First-principles data

Task: estimate the dielectric-dependent r2SCAN hybrid on r2SCAN geometries result for the threading edge (a-type) dislocation in AlN in P63mc (Burgers vector 1/3⟨11-20⟩, line along [0001], glide plane (1-100), core structure: open 10 ring, dipole array with cores 18 Å apart) (remark: the same calculation in r2SCAN missed its lab check; depends a little on where the elastic correction puts the line; microscopy shows another core structure; its two lowest structures tie in other cells; the structures' cores lie at unlike spacings).
Answer: core energy above that of the lowest structure in r2SCAN 0.185 eV/Å